According to MS1, Ge replacing Al (Ge$_{Al}$) (4-fold site) in θ-aluminium oxide (C2/m) (1-in-24 replacement) (remark: doubtful: it includes the strain energy of another functional's geometry) has a substitution energy E$_{sub}$ of 6.0 eV. According to r2SCAN+rVV10, Pb replacing Sr (Pb$_{Sr}$) in tetragonal strontium palladium fluoride SrPdF$_4$ (I4/mcm) (1-in-4 replacement) has a substitution energy E$_{sub}$ of 5.1 eV.